An In atom (bonded to 5 O; 3.13 Å from the defect) at an O vacancy holding one H (charge -1; as H on metal; the missing O was bonded to 2 In and 1 Ga; nearest metals In at 1.9 Å, In at 2.1 Å, Ga at 2.9 Å, In at 3.1 Å and Ga at 3.2 Å) in amorphous In-Ga-Zn-O (In:Ga:Zn = 4:2:3) was studied in r2SCAN (remark: such values missed their lab check, which had only other elements; a learned potential made the glass; it may ionize in a larger cell; metals trap two of the electrons, and in HSE06 such forms are almost never as stable as charge +1; includes a lasting rearrangement of the glass), where its quadrupole coupling C_Q of ¹¹⁵In equals 192 MHz and its field-gradient asymmetry η equals 0.15.

Within LAK on r2SCAN geometries, an In atom (neighbours O at 2.04, 2.06, 2.07 and 2.12 Å; nearest metal Zn at 3.31 Å; 2.55 Å from the defect) at an O vacancy (charge +2; the missing O was bonded to 3 In and 1 Ga; nearest metals Ga at 2.1 Å, In at 2.4 Å, In at 2.4 Å, In at 2.6 Å and In at 3.1 Å) in amorphous InGaZnO4 with a low mass density of 5.53 g cm⁻³ (remark: such values missed their lab check, which had only other elements; a learned potential made the glass; the sign means little, as η is near 1) is found to have a quadrupole coupling C_Q of ¹¹⁵In of -196 MHz and a field-gradient asymmetry η of 0.96.